At the PBEsol level, GeSi2O6 (C2) (uniaxial [001] strain of +1.6%, laterally clamped) shows an average nearest-neighbor distance of 1.650 Å, a shortest Si nearest-neighbour distance of 1.633 Å and a distance from Si to its farthest first-shell neighbor of 1.643 Å.